| crystal | symmetry | system | functional | remark | result |
|---|---|---|---|---|---|
| SiH₃Cl(a) → SiH₂Cl(a) + H(a) on Si-terminated CoSi₂(111) predosed to a coverage of 5.4 Co atoms/nm² | - | slab area 1.12 × 10⁻¹⁴ cm² per cell | rev-vdW-DF2 | this method missed its lab check on clean surfaces' barriers; it binds differently on the clean surface; DFT didn't follow the whole path; the clean surface's value is doubtful | coverage-induced shift of the transition-state energy from its clean-surface value, both relative to the gas phase -2.38 eV |
| perovskite SrHfO3 with 1 Zn for Hf and 1 O vacancy in 8 formula units | - | lowest arrangement found, stress-free, space group P1, pseudocubic axes a ≤ b ≤ c | DFT-PBEsol | the same calculation in PBEsol on the r2SCAN+rVV10 structure missed its lab check | electronic contribution to the permittivity along a 4.36; ε∞ (E ∥ b) 4.40; optical permittivity ε∞ along c 4.41 |
| c-BN | - | Ce(B) | DD-RSH-CAM | - | Ce–N nearest-neighbour bond length for charge +1 1.97 Å; off-center displacement of Ce (charge state +1) 0.02 Å; Ce–N nearest-neighbour bond length for charge 0 2.01 Å; off-center displacement of Ce (charge state 0) 0.02 Å |
| anatase TiO₂ co-doped with 1 Dy and 1 Ta on Ti sites per 16 formula units | - | most stable of the configurations tested, unstressed P1 structure, axes as in ideal anatase with a ≤ b, single-domain constant-strain values at 0 K | DFT-PBEsol | the same calculation in r2SCAN+rVV10 missed its lab check; seems to include a switch that may be irreversible; the cell is polar, so this may be a frozen ferroelectric's response | dielectric constant along b between fields of ±1 MV/cm 85.3; electric-field-induced polarisation at 1 MV/cm along the stiffer of +b and −b 5.22 μC cm⁻²; energy storage density at 1 MV/cm along b, in the stiffer direction 2.57 J/cm³; b-axis polarization induced by a 1 MV/cm field of the softer polarity 9.71 μC cm⁻²; energy stored per unit volume in a 1 MV/cm field along the softer of the ±b directions 2.87 J/cm³ |
| Si–C bond cleavage by HF in the low-k organosilicate cluster model Si(OH)₃-CH₃ in aqueous solution | - | extra explicit waters: 6, etchant: 1 M, mechanism: associative | r2SCAN-D4/SMD//B3LYP-D4 | this method missed its lab check; the change with temperature is unreliable | decadic logarithm of the Eyring–Polanyi rate per bond in s⁻¹ at 80 °C with etchant at 1 mol dm⁻³ -11.0 |
| zincblende SiGe | - | Mnᵢ, an ordered alloy, charge +1, spin 2, about C3v symmetry, nucleus: Ge with 4 Si at 2.39 to 2.47 Å and 1 Mn at 2.83 Å, 2.83 Å from the atom with the most spin, mean of 3 alike | DFT-HSE06 | - | Voronoi atomic spin population ρ -0.019 electrons; PAW-sphere s spin population of the atom 0.001 electrons; p-orbital spin population in the atom's PAW sphere -0.012 electrons; atomic d spin population ρd (PAW sphere) 0.002 electrons |
| the reaction Rh(acac)(cod)* → Rh(cyclo[CH2CH2CHCHCH2CHCHCH])(acac)* + H* on Rh(111) precovered with 15.9 Zn per nm² | - | 1.57 nm² cell, acac: acetylacetonate, cod: 1,5-cyclooctadiene | harmonic transition-state theory on RPBE//rev-vdW-DF2 | may be too fast, as any rise to the separated fragments isn't counted | log10 of the probability of reaction per surface impingement from the gas at 300 °C -30.9 |
| β-Si3N4(0001) with 6.0 NH2 and 6.0 NH per nm² | - | band of the wag of NH2 bonded to Hf and Si (mixed with the Si-N stretch of NH bonded to Hf and Si; the higher in wavenumber of 2 such; 2 modes per cell) at the reacting site after the step N-H* + N-HfCl3* → (N)2HfCl2* + HCl (earlier: HfCl4 binds at N-H and loses Cl as HCl), 1.5 nm² cell | DFT-PBEsol | such values missed their lab check in r2SCAN+rVV10; another conformer than in r2SCAN+rVV10; the product may have lower forms | harmonic vibrational frequency (intensity-weighted average) 866 cm-1 |
| indium zinc oxide (amorphous, 2 In per 1 Zn) | - | O vacancy holding two H (charge +2) | DFT-r2SCAN | not checked against measurements; a learned potential made the glass; without the cell's charged background, about 0.2 eV higher per unit of positive charge; with the core hole its sign may differ; some sites include a lasting rearrangement of the glass | initial-state O 1s core-electron binding energy shift (ΔCEBE) from the same atoms in the defect-free host, averaged over non-hydroxyl O within 4 Å of the defect, mean of 8 sites sampled 0.14 eV; initial-state O 1s binding energy shift (averaged over non-hydroxyl O within 4 Å of the defect, relative to the same atoms in the defect-free structure, minimum of 8 sites) 0.04 eV; ΔBE(O 1s) (initial state, with defect minus without for the same atoms, mean over non-OH O at r ≤ 4 Å from the defect, max over 8 sites) 0.19 eV |
| 2H-WSe₂ | - | O(Se)-Ta(W) associate, 2H polytype, at the measured lattice, charge -1, Cs symmetry, local vibrational mode: the 2nd highest of 4 | DFT-PBEsol | - | ν_harm 485 cm-1 |
| Zr-substituted rutile GeO₂ (P42/mnm) ([Zr] = 2.2×10²¹ cm⁻³, 6.25% of Ge sites) | - | periodically repeated neutral dopants, lattice constants fixed at the undoped r2SCAN values, no SOC | HSE06 on r2SCAN geometries | this method missed its lab check | calculated Eg(doped) − Eg(undoped), taken between host-like band edges 0.334 eV |
| zincblende BP | F4̄3m, No. 216 | Cr(B), 1E20 defects/cc, defect charge -1, free-carrier scattering off | PBEsol (partly with r2SCAN force constants) + T-matrix and Boltzmann transport | the same calculation in r2SCAN missed its lab check on dopants that give free carriers; from a small supercell, whose images affect the defect strongly | suppression of the phonon thermal conductivity at 300 K 67 %; additional thermal resistivity at 300 K 4.0 m K/kW |
| gas-phase ligand exchange NiH(tmeda)Cl + SiH4 → NiH2(tmeda) + SiH3Cl | - | tmeda: tetramethylethylenediamine | collision-limit rate theory on PW6B95-D3(BJ)//ωB97X-D3(BJ) | not checked against measurements; no saddle was found, and the real rate may be far lower; a ground state's spin is unsure; needs a change of spin, so may be far slower; a second search found a slower path, over a saddle | upper bound on log10(k∞/cm³ molecule⁻¹ s⁻¹) on the triplet surface at 100 °C -18.6; upper bound on log10(k∞/cm³ molecule⁻¹ s⁻¹) on the triplet surface at 200 °C -16.7; upper bound on log10(k∞/cm³ molecule⁻¹ s⁻¹) on the triplet surface at 300 °C -15.4; upper bound on log10(k∞/cm³ molecule⁻¹ s⁻¹) on the triplet surface at 400 °C -14.5 |
| Nb on Mo's site beside O on Te's site in free-standing monolayer 2H-MoTe2 | - | - | DFT-HSE06 | - | charge state with the lowest formation energy at midgap EF -1 e; q_max (stable charge states) 0.00 e; lowest thermodynamically stable charge state -1 e |
| solid Cr(C10H14O)(CO)3 (C10H14O has SMILES CCOCCc1ccccc1) | - | molecular crystal in the P21/c structure, primitive cell of 4 formula units | rev-vdW-DF2 | this method missed its lab check on differences between like compounds; probably too high, as the crystal has no thermal expansion or disorder | ΔS_subl (T = 298 K, P = 1 bar) 232 J/(mol K) |
| SrHfO₃ perovskite with 2 Na on Sr sites and 1 oxygen vacancy per 8 f.u. | - | lowest-energy configuration found, zero stress, space group Pm, pseudocubic axes a ≤ b ≤ c, single-domain response at 0 K and constant strain | DFT (LDA) | not checked against measurements | large-signal permittivity along c over ±1 MV/cm 26.7; electric-field-induced polarisation in the c direction at 1 MV/cm 2.28 μC cm⁻²; ESD at 1 MV/cm along c 1.14 J/cm³ |
| indium gallium oxide (amorphous, 1 In per 1 Ga) | - | O atom (bonded to 2 In and 1 Ga; 3.95 Å from the defect) at an O vacancy holding one H (charge -1; as H on metal; the missing O was bonded to 1 In and 2 Ga; nearest metals Ga at 2.0 Å, Ga at 2.2 Å, In at 2.3 Å, In at 2.8 Å and In at 3.5 Å) | DFT-r2SCAN | not checked against measurements; a learned potential made the glass; metals trap two of the electrons, and in HSE06 such forms are almost never as stable as charge +1; includes a lasting rearrangement of the glass; without the cell's charged background, about 0.2 eV higher per unit of positive charge; with the core hole its sign may differ | ΔEB(O 1s, initial state) with respect to the pristine-film O average 0.01 eV; ΔEB(O 1s, initial state) with respect to the same site in the defect-free cell 0.18 eV |
| the reaction CH3CH(CH3)OH* → CH3CH(CH2)OH* + H* on Ir(111) precovered with 1.9 (Cp) per nm² | - | 1.61 nm² cell | rev-vdW-DF2 | the layer has a lower arrangement that the search missed | transition-state C–H bond length for the bond being broken 1.47 Å; magnitude of the imaginary vibrational wavenumber at the saddle point, slab kept rigid 833 cm-1; net Bader charge on the adsorbate in the activated complex 0.02 e; ZPE correction to Ea,fwd -0.14 eV |
| tin-doped tetragonal-phase HfO₂ (P42/nmc), doping level 6.25% of cation sites | - | εxx = εyy = 0% referred to the polar phase's (001) plane, this phase's own lowest-energy orientation, one SQS realization, Hf₃₀Sn₂O₆₄ | r2SCAN+rVV10 | not checked against measurements; the tetragonal cell is distorted, and is tetragonal only on average | average ion-clamped dielectric constant ε∞ 4.69 |
| gaseous SbMe2(NEt2)⁺ | - | doublet, cation of: (diethylamido)dimethylantimony | ωB97X-D3(BJ) | - | Hirshfeld charge of the antimony atom 0.49 e; Hirshfeld partial charge on each Me ligand 0.02 e; diethylamido (NEt2) Hirshfeld group charge 0.49 e; spin population (Hirshfeld) of the antimony atom 0.08; unpaired spin population on each methyl ligand from Hirshfeld analysis 0.03; Hirshfeld ρ_spin(NEt2) 0.86 |
| monoclinic ZrO₂ | P2₁/c, No. 14 | Ga(Zr)-V(O) associate, charge -2, spin 1/2, on the O site with 3 Zr at a mean 2.09 Å, about C1 symmetry, nucleus: Zr with 7 O at 2.09 to 2.27 Å, 3.36 Å from the atom with the most spin | DD-PBE0 on HSE06 geometries | hardly checked against measurements for such a metal; much of the isotropic part may be the PAW potential's error; the isotropic part is numerically unsure by about 3 MHz; the orbital term is left out, and may be large; the isotropic part lacks core polarization | a_iso(⁹¹Zr) 14.8 MHz |
| Ga3AlP4 | P-43m | La on Al's site, an ordered alloy | DD-RSH-CAM | - | emission FWHM at 300 K for electron capture in charge state +1 0.30 eV |
| unsupported 6-cation-layer Hf₀.₅Zr₀.₅O₂ (100) slab cleaved from the antipolar Pbca phase | - | Miller indices referred to a 10.0 × 5.2 × 5.1 Å cell, alternating Hf and Zr planes, 2 NH₃ adsorbed per 27 Å² cell on each surface | r2SCAN+rVV10 | not checked against measurements | surface stress along the 5.06 Å cell edge (tensile positive) -1.70 N/m; surface stress in the in-plane direction orthogonal to the 5.06 Å edge of the surface cell (positive values tensile) -0.69 N/m; magnitude of the surface shear stress along the 5.06 Å cell edge 0.00 N/m |
| rhombohedral LaAlO₃ | R3̄c, No. 167 | V(O), total magnetization (μB): 0 for q = +2, 1 for q = +1 | DD-r2SCAN | - | E(2+/+) - E_VBM 3.99 eV; E_CBM - E(2+/+) 2.25 eV |